Calculated properties

Task: estimate the r2SCAN+rVV10 result for a free-standing (101) slab of tetragonal (P42/nmc) ZrO$_2$ with 6 cation layers (indexed on a 3.6 × 3.6 × 5.2 Å cell, bare, doped with 1 Zn for Zr and 1 O vacancy per 45 Å² cell, dopants in the second cation layer) (remark: not checked against measurements).
Answer: ECN_av(Zn) 5.5, average bond length around zinc 2.143 Å, mean Bader charge q$_B$ of zinc 1.40 e, closest Zn-to-O-vacancy distance 4.24 Å and average bond vector change in regions remote from the dopants 0.01 Å